Simulation summary

Calculations on the Sn$_{Te}$ defect in PtTe$_{2}$ (space group P-3m1) (8.33% Sn-doped) with SOGGA yield a density of states within about 0.4 eV of the Fermi energy of 0.346 states/eV per atom.
With HSE06, we obtain for a (11-20)-oriented AgAu$_{2}$Ga$_{2}$Sc surface (space group P-3m1) (4.4 Å thick) an electron work function of 4.34 eV.
With PET-MAD-S 1.6 (machine-learned potential), we obtain for a (100)-oriented IrTa$_{4}$ surface (space group I4/m) (3.6 Å thick) an E$_{surf}$ of 2.70 J m-2.
With r2SCAN, we obtain for the S$_{i}$ (q = 0) defect in Cr$_{3}$Cu$_{2}$S$_{8}$Sb (space group R-3m) (supercell of 28 atoms) a greatest distance moved by any host atom of 1.129 Å.